Computed values

Q: What does PET-OMat-S (machine-learned potential) give for the (100) surface of NpAsS [P4/nmm] (5.7 Å film)?
A: The γ$_{surf}$ is 1.10 J m⁻².

Task: estimate the optB88-vdW result for Cs2CuAs [Cmcm].
Answer: calculated band gap 0.96 eV